Simulation summary

compound & symmetry & functional & bulk elastic modulus [GPa] \\
\hline
orthorhombic Fe2Co3PdNi2 & #65 & EAM (force field) & 155 \\
orthorhombic Zr2Co2Ni & #71 & EAM (force field) & 145 \\
KYbBr3 & Pm-3m & MACE-MPA-0 (machine-learned potential) & 21 \\
orthorhombic VNiSi & #62 & SevenNet-l3i5 (machine-learned potential) & 197 \\